DFT results

BaRu2Sb2 (space group No. 139); r2SCAN+rVV10; shear modulus G: 38.4 GPa; Young's modulus of elasticity: 96.8 GPa; Poisson's ratio ν: 0.26; ρ: 8.04 g/cm3; bulk modulus −V(∂P/∂V): 54.4 GPa; universal elastic anisotropy index: 2.4
La5SnGe2 (space group No. 140); DFT-r2SCAN; total DOS at the Fermi energy calculated with SOC: 0.85 per eV per atom
MgIrIn (space group No. 131); DFT-r2SCAN; L* (CIELAB colour): 70; a* value: 5; CIELAB yellow-blue coordinate b*: 13; C*: 14
Cu7Ag (space group No. 12); DFT-r2SCAN; closest Cu–Cu contact distance: 2.50 Å; minimum Cu–Ag interatomic distance: 2.61 Å
CaCu2BS4 (space group No. 121); DFT-r2SCAN (remark: metallic, and in good metals electrons carry most of the heat); B/G: 2.32; compressional wave velocity: 5.78 km s⁻¹; transverse elastic wave velocity v_t: 3.03 km s⁻¹; average sound velocity: 3.38 km s⁻¹; Debye temperature: 395 K; κ_L,min: 1.0 W m-1 K-1
Ba8Bi4OF2 (space group No. 139); r2SCAN+rVV10 shifted to the HSE06 gap; static index of refraction (electronic only): 2.81; ε_∞: 7.89; index of refraction at 589 nm: 3.33; optical birefringence (λ → ∞): 0.105; refractive-index anisotropy at 589 nm: 0.037; direct absorption edge (α = 1 μm⁻¹): 1.32 eV
calcium tellurate (space group No. 88); r2SCAN + spin-orbit coupling; spin-orbit-induced spin splitting in the valence band: 0.00 meV; valence-band spin-splitting constant: 0.00 eV Å; spin splitting of the conduction band: 0.00 meV; spin-splitting parameter α of the conduction band: 0.00 eV Å
Bi3ScS6 (space group No. 11); DFT-HSE06; calculated E_g^dir: 1.77 eV; calculated band gap with SOC: 1.07 eV; calculated lowest direct energy gap with spin–orbit effects: 1.29 eV
strontium tetrachloroaluminate (space group No. 13); r2SCAN+rVV10 shifted to the HSE06 gap; direct absorption edge (α = 1 μm⁻¹): 6.98 eV; calculated absorption onset relative to the band gap: 0.23 eV; direct absorption edge (α = 10 μm⁻¹): 7.85 eV; direct optical absorption coefficient α at λ = 589 nm: 0.00 per μm; ideal solar cell efficiency for a 0.5 μm thick absorber with direct absorption only: 0.0 %
Sr6Bi2NS (space group No. 225); r2SCAN+rVV10; volume-specific absorption cross-section σ_abs/V of a small sphere in H₂O (400–700 nm): 7.2 μm²/μm³; volume-specific absorption cross-section σ_abs/V of a small sphere in H₂O (700–1350 nm): 13 μm²/μm³
CaRh6Si3As (space group No. 187); DFT-r2SCAN; reflectivity for light of wavelength 450 nm: 45 %; reflectivity for light of wavelength 550 nm: 53 %; reflectivity for light of wavelength 633 nm: 53 %; reflectivity for light of wavelength 650 nm: 52 %
BaZn2GaSi (space group No. 107); DFT-r2SCAN; plasma frequency: 4.48 eV; v_F,rms: 7.04 ×10⁵ m/s; figure of merit ρ_0λ: 18.4 ×10⁻¹⁶ Ω m²; minimum plasma energy ħω_p: 3.67 eV; maximum plasma frequency: 4.83 eV; product of bulk resistivity and mean free path (ρ_0λ) along the optimal axis: 16.8 ×10⁻¹⁶ Ω m²
CdZnTe2 (space group Cm); r2SCAN+rVV10; K_0: 47 GPa
CaIrP (space group Pmc21); DFT-r2SCAN; ε_2^inter(3 eV): 11; ε_2^inter(5 eV): 6.0
V12CoSi3 (space group Pmmm); DFT-r2SCAN; unscreened Drude plasma frequency ħω_p: 2.35 eV; smallest eigenvalue of the unscreened plasma frequency tensor: 2.16 eV; lowest plasmon frequency: 20.10 eV; localized surface plasmon resonance quality factor −ε_1/ε_2 at 633 nm: 0.20; solar absorptance of an opaque sample: 35 %; luminous transmittance T_lum for a 10 nm thin film: 15 %
LiCa3FeO6 (space group R-3c); DFT-HSE06; calculated energy gap: 2.8 eV